- hexagonal gallium mononitride, gallium-site lithium, charge +1, spin 3/2, about Cs symmetry, nucleus: Ga with 4 N at 1.93 to 1.96 Å, 1.96 Å from the atom with the most spin, mean of 2 alike: HSE06 (remark: a lower, rearranged state exists; the ground state is unsure; the isotropic part lacks core polarization) isotropic ⁶⁹Ga hyperfine coupling a -33.7 MHz, axial ⁶⁹Ga hyperfine coupling b (A∥ = a + 2b) 0.66 MHz